Q: What does r2SCAN+D3(BJ) give for Hf3TiSe8 [R-3m, rhombohedral] (at 6 GPa)?
A: The change in volume is -11.55 %.